[r2SCAN+D3(BJ)] KNaZnCdBiSb [#156]: theoretical bandgap = 0.00 eV
[HSE06+D3(BJ)] TiZrPtS6 [P3m1], at 3 GPa: theoretical bandgap = 0.49 eV